Calculated properties

We ran MACE-MPA-0 (machine-learned potential) on the (100) surface plane of magnesium mercury telluride (MgHg2Te3) (I-4m2) (film 9.2 angstroms in thickness) and found that its γ_surf is 0.15 J m-2.

We ran PET-MAD-S 1.6 (machine-learned potential) on Nb3CN2(001) surface (Immm) (film 4.7 angstroms in thickness) and found that its γ_surf is 2.24 J m-2.

We ran GGA-PBEsol on the (001) surface of FeSb2 (Pnnm) (6.2 Å film) (remark: doubtful) and found that its γ_surf is 1.29 J m-2.

We ran DFT-LDA on the (100) surface plane of tungsten molybdenum silicide (WMoSi4) (C2/m) (film 15.6 angstroms in thickness) (remark: doubtful: it includes the strain energy of another functional's geometry) and found that its γ_surf is 2.75 J m-2.